{"compound": "the reaction N2H4* → NH2NH* + H* on Ru(10-15) precovered with 1.2 dmpd per nm²", "system": "1.69 nm² cell, dmpd: 2,4-dimethylpentadienyl", "method": "rev-vdW-DF2", "remark": "this method missed its lab check on clean surfaces' barriers; the clean surface's cell may differ in width", "ΔE_TS relative to the clean surface (gas-phase reference for both) [eV]": 0.28}